With optB88-vdW//rev-vdW-DF2, we obtain for an adsorbed layer of ethylbenzene (PhEt) molecules on the (321) face of Mo (1.11 nm² cell, PhEt: ethylbenzene) (remark: not checked against measurements) a mean adsorption energy per adsorbate (negative if bound) (0.9 per nm²) of -2.41 eV, a mean adsorption energy per adsorbate (negative if bound) (1.8 per nm²) of -2.41 eV, a mean adsorption energy per adsorbate (negative if bound) (2.7 per nm²) of -1.89 eV and a mean adsorption energy per adsorbate (negative if bound) (3.6 per nm²) of -1.29 eV.
Calculations on an adlayer of chd on Ir(211) (1.82 nm² cell, chd: 1,3-cyclohexadiene) with r2SCAN+rVV10//rev-vdW-DF2 (remark: not checked against measurements) yield a mean adsorption energy per adsorbate (negative if bound) (0.5 per nm²) of -3.91 eV, a mean adsorption energy per adsorbate (negative if bound) (1.1 per nm²) of -3.86 eV, a mean adsorption energy per adsorbate (negative if bound) (1.6 per nm²) of -3.79 eV, a mean adsorption energy per adsorbate (negative if bound) (2.2 per nm²) of -3.74 eV, a mean adsorption energy per adsorbate (negative if bound) (2.7 per nm²) of -3.08 eV and a mean adsorption energy per adsorbate (negative if bound) (3.3 per nm²) of -2.45 eV.
Calculations on C6H6/W(110) (cell cross-section 1.78 nm^2) with rev-vdW-DF2 (remark: not checked against measurements) yield a mean adsorption energy per adsorbate (negative if bound) (0.6 per nm²) of -2.60 eV, a mean adsorption energy per adsorbate (negative if bound) (1.1 per nm²) of -2.56 eV, a mean adsorption energy per adsorbate (negative if bound) (1.7 per nm²) of -2.50 eV, a mean adsorption energy per adsorbate (negative if bound) (2.2 per nm²) of -2.45 eV and a mean adsorption energy per adsorbate (negative if bound) (2.8 per nm²) of -1.95 eV.
Calculations on an adlayer of dmbd on Ru(10-11) (0.93 nm² cell, dmbd: 2,3-dimethylbutadiene) with rev-vdW-DF2 (remark: not checked against measurements; a forced packing, past saturation) yield a mean adsorption energy per adsorbate (negative if bound) (4.3 per nm²) of -0.87 eV.
With optB88-vdW//rev-vdW-DF2, we obtain for NH3/Rh(111) (cell cross-section 1.01 nm^2) (remark: at best metastable in rev-vdW-DF2) a mean adsorption energy per adsorbate (negative if bound) (7.9 per nm²) of -0.53 eV.
Calculations on an adlayer of vtms on Cu(111) (0.9 nm² cell, vtms: vinyltrimethylsilane, SiC5H12) with rev-vdW-DF2 (remark: not checked against measurements) yield a mean adsorption energy per adsorbate (negative if bound) (1.1 per nm²) of -0.59 eV and a mean adsorption energy per adsorbate (negative if bound) (2.2 per nm²) of -0.61 eV.
With rev-vdW-DF2, we obtain for an adlayer of CH3 on Al-terminated RuAl(100) (1.07 nm² cell) (remark: not checked against measurements; at best metastable in rev-vdW-DF2; a forced packing, past saturation) a mean adsorption energy per adsorbate (negative if bound) (13.0 per nm²) of -1.10 eV.
Calculations on an adlayer of CH3 on Si-terminated CoSi2(111) (1.12 nm² cell) with RPBE//rev-vdW-DF2 (remark: not checked against measurements; the surface itself rearranges; the thin slab's top layer has slid) yield a mean adsorption energy per adsorbate (negative if bound) (8.1 per nm²) of -1.95 eV, a mean adsorption energy per adsorbate (negative if bound) (9.0 per nm²) of -1.69 eV and a mean adsorption energy per adsorbate (negative if bound) (9.9 per nm²) of -1.48 eV.
Calculations on a layer of CH3 adsorbed on the silicon-terminated (021) face of C49-TiSi2 (indexed with a < c < b) (cell cross-section 1.36 nm^2) with rev-vdW-DF2 (remark: not checked against measurements) yield a mean adsorption energy per adsorbate (negative if bound) (0.7 per nm²) of -2.70 eV, a mean adsorption energy per adsorbate (negative if bound) (3.7 per nm²) of -2.55 eV, a mean adsorption energy per adsorbate (negative if bound) (5.2 per nm²) of -2.50 eV, a mean adsorption energy per adsorbate (negative if bound) (7.4 per nm²) of -2.41 eV and a mean adsorption energy per adsorbate (negative if bound) (8.8 per nm²) of -2.25 eV.
With rev-vdW-DF2, we obtain for IrAl(110) slab with Al/Ir termination and a NH3 adsorbate layer (cell cross-section 1.02 nm^2) (remark: not checked against measurements) a mean adsorption energy per adsorbate (negative if bound) (1.0 per nm²) of -0.93 eV, a mean adsorption energy per adsorbate (negative if bound) (2.0 per nm²) of -0.86 eV, a mean adsorption energy per adsorbate (negative if bound) (2.9 per nm²) of -0.78 eV, a mean adsorption energy per adsorbate (negative if bound) (3.9 per nm²) of -0.73 eV, a mean adsorption energy per adsorbate (negative if bound) (4.9 per nm²) of -0.64 eV and a mean adsorption energy per adsorbate (negative if bound) (5.9 per nm²) of -0.55 eV.
With r2SCAN+rVV10//rev-vdW-DF2, we obtain for an adlayer of CH3 on Al-terminated Al3Ta(110) (1.4 nm² cell) (remark: not checked against measurements; the surface itself rearranges; may be far too high, as forms that rebuild the surface were set aside) a mean adsorption energy per adsorbate (negative if bound) (12.9 per nm²) of -1.26 eV.
With RPBE//rev-vdW-DF2, we obtain for the NO-covered Si-terminated (10-11) surface of hexagonal MoSi2 (cell cross-section 1.07 nm^2) (remark: not checked against measurements; at best metastable in rev-vdW-DF2) a mean adsorption energy per adsorbate (negative if bound) (0.9 per nm²) of -1.57 eV.
With r2SCAN+rVV10//rev-vdW-DF2, we obtain for HfN(100) slab with Hf/N termination and a CH3 adsorbate layer (cell cross-section 1.03 nm^2) (remark: not checked against measurements) a mean adsorption energy per adsorbate (negative if bound) (9.7 per nm²) of -2.16 eV and a mean adsorption energy per adsorbate (negative if bound) (10.7 per nm²) of -1.94 eV.
With optB88-vdW//rev-vdW-DF2, we obtain for PF3* on Si-terminated IrSi(011) (axis setting b < a < c) (cell cross-section 1.57 nm^2) (remark: not checked against measurements) a mean adsorption energy per adsorbate (negative if bound) (0.6 per nm²) of -1.26 eV, a mean adsorption energy per adsorbate (negative if bound) (1.3 per nm²) of -1.28 eV, a mean adsorption energy per adsorbate (negative if bound) (1.9 per nm²) of -1.28 eV, a mean adsorption energy per adsorbate (negative if bound) (2.5 per nm²) of -1.29 eV, a mean adsorption energy per adsorbate (negative if bound) (3.2 per nm²) of -1.23 eV and a mean adsorption energy per adsorbate (negative if bound) (3.8 per nm²) of -1.19 eV.
Calculations on an adlayer of CH3 on Si-terminated MnP-type RhSi(011) (axes b < a < c) (1.58 nm² cell) with optB88-vdW//rev-vdW-DF2 (remark: not checked against measurements; a forced packing, past saturation) yield a mean adsorption energy per adsorbate (negative if bound) (11.4 per nm²) of -1.67 eV.